{"compound": "bare NiAl(110)", "system": "Ga atom (in C4H10Ga; bonded to 2 C, and to 2 Ni and Al of the surface) of reacted GaEt3 (split into C4H10Ga (on Al and Ni) and C2H5 (on Al and Ni)), coverage 1.08 per nm²", "method": "r²SCAN on r²SCAN+rVV10 geometries", "remark": "other products may be lower", "Bader atomic charge q(Ga) in the electronic ground state [e]": 0.73, "Bader charge of Ga with the core hole (hole charge included) [e]": 0.64, "screening electrons gained by the adsorbate with the core hole (Bader count, which overstates charge transfer)": 1.00}
{"compound": "amorphous InGaZnO4 with 6.9 OH per nm²", "system": "surface Ga atom (bonded to 4 O, and to N of the adsorbate; 0.9 Å below the adsorbate-free surface's top heavy atom; one of 2 alike) beside intact adsorbed Sn(NMe2)4, coverage 0.86 per nm²", "method": "r²SCAN on r²SCAN+rVV10 geometries", "remark": "one small patch, and a learned potential made the glass; the surface is metastable, as it has a lower form; at best metastable, as a reacted form is lower", "Bader atomic charge q(Ga) in the electronic ground state [e]": 1.89, "Bader charge of Ga with the core hole (hole charge included) [e]": 2.26, "initial-state Ga 2p3/2 CLS range over like atoms (max − min) [eV]": 0.19}
{"compound": "(111) face of TiN with a full O adlayer, one-third H-capped, occupying the positions of the missing next N layer", "system": "Ga atom (bonded to 3 C, and to O of the surface) of intact adsorbed GaMe3, adsorbate coverage of 1.08 per nm²", "method": "r²SCAN on r²SCAN+rVV10 geometries", "remark": "an idealized termination", "Bader atomic charge q(Ga) in the electronic ground state [e]": 1.36}
{"compound": "wurtzite gallium mononitride", "space_group": "No. 186", "system": "antisite Ga on the N sublattice, charge -2, atom: Ga with 4 Ga at 2.18 Å, part of the defect", "method": "DFT (r2SCAN)", "ground-state q_Bader(Ga) [e]": -0.58, "Ga Bader charge variation ΔQ with respect to the perfect lattice [e]": -2.19}
{"compound": "zinc-blende gallium monoarsenide", "space_group": "No. 216", "system": "Si incorporated on the As sublattice paired with an As monovacancy, net charge 0 e", "method": "DFT (r2SCAN)", "Bader atomic charge at a single Ga site (distance to defect centre: 4.2 Å) [e]": 0.51, "Bader atomic charge at a single As site (distance to defect centre: 4.4 Å) [e]": -0.66, "Bader atomic charge at a single As site (distance to defect centre: 4.5 Å) [e]": -0.66, "Bader atomic charge at a single As site (distance to defect centre: 5.1 Å) [e]": -0.64, "Bader atomic charge at a single As site (distance to defect centre: 5.2 Å) [e]": -0.66, "average partial charge from Bader analysis of 4 arsenic atoms 5.3 Å away from the defect center [e]": -0.67}
{"compound": "one Ga atom on a perfect, vacancy-free 1T-ZrS2 ML sheet (freestanding)", "system": "adatom at its binding site", "method": "r²SCAN+rVV10", "net Bader charge of Ga [e]": 0.70, "distance of closest approach between Ga and S atoms [angstrom]": 2.65}
{"compound": "CuAu-I ordered As2GaIn", "system": "C incorporated on the As sublattice, -1 charge state, (001) monolayer superlattice of In and Ga planes approximating the largely random alloy", "method": "DFT (r2SCAN)", "average partial charge from Bader analysis of 2 gallium atoms 2.0 Å away from the defect center [e]": 0.83, "average partial charge from Bader analysis of 2 indium atoms 2.3 Å away from the defect center [e]": 0.82, "average partial charge from Bader analysis of 4 arsenic atoms 3.9 Å away from the defect center [e]": -0.70, "average partial charge from Bader analysis of 2 arsenic atoms 4.0 Å away from the defect center [e]": -0.71, "average partial charge from Bader analysis of 2 arsenic atoms 4.1 Å away from the defect center [e]": -0.70, "average partial charge from Bader analysis of 3 arsenic atoms 4.3 Å away from the defect center [e]": -0.71}
{"compound": "β-Ga2O3", "space_group": "C2/m", "system": "Cl on O's site, charge +1, on the O site with 3 Ga at 1.84 to 1.94 Å", "method": "DFT (r2SCAN)", "average partial charge from Bader analysis of 2 gallium atoms 3.1 Å away from the defect center [e]": 1.91}
{"compound": "elemental ruthenium", "space_group": "No. 194", "system": "Ga on Ru's site at the top of the slip by 1/3[1-100] on (0001)", "method": "DFT (r2SCAN)", "Bader charge on Ga at the site closest to the fault plane [e]": 0.39, "distance between gallium and its closest atom, for Ga on the site nearest the fault plane [angstrom]": 2.631, "QTAIM charge of Ga at a site remote from the fault [e]": 0.44, "Ga nearest-neighbour distance far from the fault plane [angstrom]": 2.669, "relaxation volume Ω_rel in the bulk-like region distant from the fault [Å³]": 0.8}
{"compound": "one Ga atom on free-standing monolayer 1H-WSe2 with one Se vacancy in the upper face", "system": "where it lands from above", "method": "r²SCAN+rVV10", "net Bader charge of Ga [e]": 0.19, "Hirshfeld atomic spin moment, Ga [μB]": 0.85, "total magnetisation [μB]": 3, "distance of closest approach between Ga and W atoms [angstrom]": 2.72}
{"compound": "bixbyite diindium trioxide", "system": "Ga incorporated on the In sublattice paired with the O self-interstitial, charge +2, on the In site with 6 O at 2.13 to 2.23 Å, atom: Ga with 5 O at 1.89 to 2.01 Å, part of the defect", "method": "DFT (r2SCAN)", "ground-state q_Bader(Ga) [e]": 1.92}
{"compound": "interstitial Ga in borosilicate glass at 4 B : 15 Si", "system": "q = +3, average of the lowest-energy sites of the cells", "method": "DFT (r2SCAN)", "remark": "the glass is a bond-switching model", "net Bader charge of Ga [e]": 2.03, "total magnetisation [μB]": 0}
{"compound": "low quartz (silicon(IV) oxide)", "system": "Ga incorporated on the Si sublattice paired with S incorporated on the O sublattice, charge -1, atom: Ga with 3 O at 1.80 to 1.82 Å and 1 S at 2.20 Å, part of the defect", "method": "DFT (r2SCAN)", "ground-state q_Bader(Ga) [e]": 1.84}
{"compound": "clean (10-10) surface of AlN", "system": "Ga atom (in CH3Ga; bonded to C, and to 2 N and Al of the surface) of reacted GaMe3 (split into CH3Ga (on Al and N) and 2 × CH3 (on Al)), adsorbate coverage of 1.08 per nm²", "method": "r²SCAN on r²SCAN+rVV10 geometries", "remark": "other products may be lower", "Bader atomic charge q(Ga) in the electronic ground state [e]": 1.40, "Bader charge of Ga with the core hole (hole charge included) [e]": 1.62, "screening electrons gained by the adsorbate with the core hole (Bader count, which overstates charge transfer)": 0.43}
{"compound": "zinc-blende GaP", "space_group": "F-43m", "system": "interstitial Ga, charge +1", "method": "DFT (r2SCAN)", "Bader atomic charge at a single Ga site (distance to defect centre: 0.0 Å) [e]": 0.40, "average partial charge from Bader analysis of 4 gallium atoms 2.6 Å away from the defect center [e]": 0.76, "average partial charge from Bader analysis of 6 phosphorus atoms 2.8 Å away from the defect center [e]": -0.81, "average partial charge from Bader analysis of 5 gallium atoms 4.5 Å away from the defect center [e]": 0.80}
{"compound": "aluminium", "space_group": "No. 225", "system": "Ga on Al's site at the intrinsic stacking fault on (111)", "method": "r²SCAN (VASP)", "Bader charge on Ga at the site closest to the fault plane [e]": -0.8, "minimum Ga–Al separation for the site nearest the fault plane [angstrom]": 2.828, "off-center displacement of Ga at the site closest to the fault plane [angstrom]": 0.02, "QTAIM charge of Ga at a site remote from the fault [e]": -0.8, "minimum Ga–Al distance far from the fault plane [angstrom]": 2.831, "off-site shift Δr(Ga) at a site remote from the fault [angstrom]": 0.00}
{"compound": "single interstitial Ga atom in a-WN", "system": "largest-void insertion with ionic relaxation, mean of the per-site values", "method": "DFT (r2SCAN)", "remark": "a learned potential made the glass", "QTAIM charge of Ga at the saddle point of the hop with the smallest migration barrier [e]": 0.76, "Bader volume of Ga at the saddle point of the lowest-barrier hop [Å³]": 12.6, "magnetic moment of Ga at the saddle point of the lowest-barrier hop [μB]": 0.0, "NN distance of Ga (saddle point, lowest-barrier hop) [angstrom]": 2.05}
{"compound": "amorphous HfO2 bearing 6.7 OH groups per square nanometer", "system": "Ga atom (bonded to 3 C, and to O of the surface) of intact adsorbed GaMe3, adsorbate coverage of 0.84 per nm²", "method": "r²SCAN on r²SCAN+rVV10 geometries", "remark": "one small patch, and a learned potential made the glass", "Bader atomic charge q(Ga) in the electronic ground state [e]": 1.36, "Bader charge of Ga with the core hole (hole charge included) [e]": 1.65, "screening electrons gained by the adsorbate with the core hole (Bader count, which overstates charge transfer)": 0.14}
{"compound": "ruthenium monoaluminide", "space_group": "No. 221", "system": "Ga on Ru's site at the antiphase boundary on (110), R = 1/2[1-11], after in-plane sliding away from the ideal structure", "method": "DFT (r2SCAN)", "Bader charge on Ga at the site closest to the fault plane [e]": -0.36, "distance between gallium and its closest atom, for Ga on the site nearest the fault plane [angstrom]": 2.639, "Ga nearest-neighbour distance far from the fault plane [angstrom]": 2.711, "relaxation volume Ω_rel in the bulk-like region distant from the fault [Å³]": 2.6}
{"compound": "single Ga atom on S-deficient freestanding monolayer GaS, one S atom removed from the top surface", "system": "at its adsorption site for approach from above", "method": "r²SCAN+rVV10", "net Bader charge of Ga [e]": 0.32, "Hirshfeld atomic spin moment, Ga [μB]": 0.24, "total magnetisation [μB]": 1, "shortest Ga-Ga separation [angstrom]": 2.82}
{"compound": "an extra Ga atom in hydrogenated amorphous silicon carbonitride (SiCN:H) with 39% H", "system": "charge 0, mean over cells", "method": "DFT (r2SCAN)", "remark": "the glass is a bond-switching model; charge or spin leaves the guest in some cells", "Bader charge of Ga at the transition state of migration [e]": 0.61, "net spin moment at the transition state of migration [μB]": 1, "nearest-neighbour distance of Ga at the migration saddle point [angstrom]": 1.85, "strain energy of the glass at the transition state of migration [eV]": 2.48}
{"compound": "isolated Ga atom dissolved in bond-switching-generated amorphous SiO2 of standard density", "system": "q = 0, average of the lowest-energy sites of the cells", "method": "DFT (r2SCAN)", "remark": "the glass is a bond-switching model", "net Bader charge of Ga [e]": 0.28, "total magnetisation [μB]": 1}